* Ti2PtNiGe2 [P-4m2]: DFT (PBEsol) compression modulus 163 GPa
* Ti2Mo2S5Te3 [P3m1]: rVV10 compression modulus 42 GPa
* HgBe4STe4 [R3m]: DFT (PBEsol) compression modulus 58 GPa
* CaLaZn [I4mm]: SevenNet-l3i5 (machine-learned potential) compression modulus 22 GPa
* Y2NiIn [P4/mmm]: DFT (PBEsol) compression modulus 75 GPa
* A15 Nb3Pt [Pm-3n]: DFT (PBEsol) compression modulus 225 GPa
* Hg4ZnS5 [I-4m2]: DFT (PBEsol) compression modulus 63 GPa
* Sr4Zn [Pm-3m]: DFT (PBEsol) compression modulus 16 GPa
* Rb3Cr3Te5S [Cm]: DFT (PBEsol) compression modulus 38 GPa
* Cu2SiSe2Te [Imm2]: PET-MAD-S 1.6 (machine-learned potential) compression modulus 64 GPa
* TiTaSi2 [P2/m]: PET-OMat-S (machine-learned potential) compression modulus 140 GPa
* K2PdO3 [C2/m]: SevenNet-0 (machine-learned potential) compression modulus 74 GPa
* Nb2TiMo [Fm-3m]: HSE06 hybrid DFT compression modulus 187 GPa
* Cs2ZrBr6 [P-3m1]: PET-OMAD-S (machine-learned potential) compression modulus 12 GPa
* KIrSe2 [R3m]: SevenNet-l3i5 (machine-learned potential) compression modulus 59 GPa
* InAl2Sb3 [I-4m2]: r2SCAN meta-GGA compression modulus 52 GPa
* HgZn2CdSSe3 [Cm]: SevenNet-0 (machine-learned potential) compression modulus 50 GPa
* 3C-carborundum [F-43m]: DFT (PBEsol) compression modulus 221 GPa [experiment: bulk modulus 225 GPa (β (3C), 298 K, from elastic constants)]
* Cd6SeTe5 [P-4m2]: Stillinger-Weber (force field) compression modulus 44 GPa
* CaZnSi [Imma]: DFT (PBEsol) compression modulus 69 GPa
* Cu5InP [P4/mmm]: DFT (PBEsol) compression modulus 135 GPa
* MgHg4Se5 [I-4m2]: DFT (PBEsol) compression modulus 50 GPa
* CaAg3Si2 [Cmmm]: DFT (PBEsol) compression modulus 88 GPa
* YCd2NbO6 [R3]: SevenNet-l3i5+D3(BJ) (machine-learned potential) compression modulus 144 GPa